Calculated properties

1. alpha-quartz silicon(IV) oxide in P3_221, defect pair of sulfur on the oxygen site and germanium on the silicon site: HSE06 metastable ε(+2/+1) − Ev 0.32 eV, metastable Ec − ε(+2/+1) 7.46 eV
2. C-type yttrium sesquioxide, defect pair of a hydrogen interstitial and a missing oxygen atom: r²SCAN metastable ε(+3/+2) − Ev 2.01 eV
3. monoclinic ZrO2 in P21/c, N on O's site next to interstitial F: r²SCAN (remark: N_O–F_i can rearrange into a lower defect) metastable ε(-1/-2) − Ev 1.37 eV
4. rock-salt magnesium monoxide, defect pair of lithium on the magnesium site and gallium on the magnesium site: HSE06 metastable ε(0/-1) − Ev 6.28 eV, metastable Ec − ε(0/-1) 0.26 eV, metastable ε(-1/-2) − Ev 5.92 eV, metastable Ec − ε(-1/-2) 0.62 eV
5. baddeleyite-type hafnium(IV) oxide, defect pair of strontium on the hafnium site and strontium on the hafnium site: HSE06 (remark: the host may rearrange around Sr_Hf–Sr_Hf(-2)) metastable ε(-1/-2) − Ev 1.10 eV, metastable Ec − ε(-1/-2) 4.59 eV, metastable ε(-2/-3) − Ev 2.55 eV, metastable Ec − ε(-2/-3) 3.14 eV
6. cubic diamond (carbon), defect pair of sulfur on a lattice site and magnesium on a lattice site: HSE06 metastable ε(0/-1) − Ev 5.25 eV, metastable Ec − ε(0/-1) 0.06 eV, metastable ε(-1/-2) − Ev 5.24 eV, metastable Ec − ε(-1/-2) 0.07 eV
7. wurtzite GaN in P63mc, As on N's site next to a vacancy of N: r²SCAN metastable ε(+3/+2) − Ev -0.10 eV, metastable ε(+2/+1) − Ev -0.08 eV
8. rutile titanium(IV) oxide, defect pair of a missing oxygen atom and a missing oxygen atom: HSE06 (remark: sensitive to the host's soft mode) metastable ε(+3/+2) − Ev 3.16 eV, metastable Ec − ε(+3/+2) 0.22 eV, metastable ε(+2/+1) − Ev 3.19 eV, metastable Ec − ε(+2/+1) 0.19 eV, metastable ε(+1/0) − Ev 3.05 eV, metastable Ec − ε(+1/0) 0.34 eV
9. β-gallium sesquioxide, defect pair of zirconium on the gallium site and nitrogen on the oxygen site: r²SCAN (remark: N_O–Zr_Ga(+5) may not be converged; the host may rearrange around N_O–Zr_Ga(+5)) metastable ε(+5/+4) − Ev -0.19 eV
10. hafnium zirconate in Pc, defect pair of tungsten on the hafnium site and gallium on the hafnium site, an ordered alloy: HSE06 (remark: some electrons of Ga_Hf–W_Hf(-7) may be the host's own; Ga_Hf–W_Hf(-7) may not be converged; the host may rearrange around Ga_Hf–W_Hf(-7); a level of Ga_Hf–W_Hf may be missing) metastable ε(-6/-7) − Ev 5.34 eV, metastable Ec − ε(-6/-7) 0.24 eV
11. alpha-Al2O3 in R-3c, interstitial H: PBE0 metastable ε(+1/0) − Ev 6.45 eV, metastable ε(0/-1) − Ev 5.30 eV
12. wurtzite aluminium nitride, carbon on the nitrogen site: HSE06 (remark: C_N(+4) may not be converged) metastable ε(+4/+3) − Ev 0.43 eV, metastable Ec − ε(+4/+3) 5.16 eV
13. beta-trisilicon tetranitride, defect pair of an oxygen interstitial and a hydrogen interstitial: HSE06 (remark: the host may rearrange around H_i–O_i(-1)) metastable ε(0/-1) − Ev 1.21 eV, metastable Ec − ε(0/-1) 4.56 eV
14. cubic gallium monoarsenide, defect pair of a missing arsenic atom and copper on the gallium site: HSE06 metastable ε(+1/0) − Ev 0.75 eV, metastable Ec − ε(+1/0) 0.60 eV, metastable ε(0/-1) − Ev 0.30 eV, metastable Ec − ε(0/-1) 1.05 eV, metastable ε(-1/-2) − Ev 1.34 eV, metastable Ec − ε(-1/-2) 0.01 eV